Simulation summary

Within r2SCAN, In at the Σ17 (530)[001] symmetric tilt grain boundary in bcc Mo (substituting on the most open Mo site, one solute atom per 0.87 nm²) (remark: this method missed its lab check) is found to have an E_seg vs. substitutional solute in bulk Mo (E_seg < 0: segregation favored) of -0.75 eV.
Within PBEsol, Pd segregated to the coincidence interface between Mo(110) and TiN(001) (one solute atom per 0.84 nm², matched at 12:10 surface cells, rotated by 26.2°, TiN strained by -1.9% and -4.1%) (remark: not checked against measurements; an idealized interface, with no sites tried inside the TiN) is found to have a minimum segregation energy over all sites, relative to a substitutional site in bulk Mo (negative if bound) of -1.20 eV.
Within r²SCAN+rVV10, Al at the coincidence interface of Mo(110) with two sheets of graphene (one solute atom per 1.12 nm², matched at 16:22 surface cells, rotated by 6.2°, graphene strained by -0.1% and -2.6%) (remark: not checked against measurements; an idealized interface, with no sites tried inside the graphene) is found to have a minimum segregation energy over all sites, relative to a substitutional site in bulk Mo (negative if bound) of -0.69 eV.
Within PBEsol, Bi segregated to the coincidence interface between Mo(110) and Ru(0001) (one solute atom per 1.05 nm², matched at 15:16 surface cells, rotated by 24.7°, Ru strained by 3% and 0.9%) (remark: not checked against measurements; an idealized interface, with no sites tried inside the Ru) is found to have a minimum segregation energy over all sites, relative to a substitutional site in bulk Mo (negative if bound) of -0.80 eV.